{"compound": "3C-SiC", "space_group": "F-43m", "system": "Sc on Si's site, 3C polytype, charge 0, spin 1/2, about C3v symmetry, nucleus: Si with 4 C at 1.88 to 1.89 Å, 3.57 Å from the atom with the most spin, mean of 3 alike", "method": "PBEsol on HSE06 geometries", "remark": "the isotropic part lacks core polarization", "isotropic part of the ²⁹Si hyperfine tensor [MHz]": 0.67, "²⁹Si dipolar hyperfine coupling T (A∥ = a_iso + 2T) [MHz]": -0.16}
{"compound": "diamond cubic Si", "space_group": "Fd-3m", "system": "Ag on Si's site next to interstitial H, charge 0, spin 1, about C3v symmetry, nucleus: Si with 3 Si at 2.32 to 2.33 Å and 1 Ag at 2.44 Å, with the most spin, mean of 3 alike", "method": "r²SCAN on HSE06 geometries", "remark": "not fully relaxed; the isotropic part lacks core polarization", "isotropic part of the ²⁹Si hyperfine tensor [MHz]": -45.9, "²⁹Si dipolar hyperfine coupling T (A∥ = a_iso + 2T) [MHz]": -17.8}
{"compound": "β-Si3N4", "system": "niobium at the silicon position (Nb_Si), charge 0, spin 1/2, about Cs symmetry, nucleus: Si with 4 N at 1.73 to 1.75 Å, 4.58 Å from the atom with the most spin", "method": "DD-PBE0 on HSE06 geometries", "remark": "the isotropic part lacks core polarization", "isotropic part of the ²⁹Si hyperfine tensor [MHz]": -9.86, "²⁹Si dipolar hyperfine coupling T (A∥ = a_iso + 2T) [MHz]": -0.77}
{"compound": "zinc-blende SiGe", "system": "iron at the silicon position (Fe_Si), an ordered alloy, charge -2, spin 2, about Td symmetry, nucleus: Si with 4 Ge at 2.38 to 2.40 Å, 3.94 Å from the atom with the most spin, mean of 12 alike", "method": "PBEsol on HSE06 geometries", "remark": "a mean over unlike nuclei or directions; rough, as it's sensitive to the k-mesh; the isotropic part lacks core polarization", "isotropic part of the ²⁹Si hyperfine tensor [MHz]": -2.51, "²⁹Si dipolar hyperfine coupling T (A∥ = a_iso + 2T) [MHz]": -0.69}